DFT results

crystal & space group & case & theory & result \\
\hline
HfZrCS & P-6m2 & Ge substituting for C, 1 in 8 & PET-MAD-S 1.6 (machine-learned potential) & ΔE_sub 2.7 eV \\
hexagonal MgCr6P4 & #187 & neutral chromium-on-phosphorus antisite defect (Cr_P) (6-fold site), 33-atom supercell & DFT-PBEsol & average outward movement of the atoms coordinating the defect site 0.026 angstrom; maximum displacement of a host atom from its unrelaxed position 0.061 angstrom \\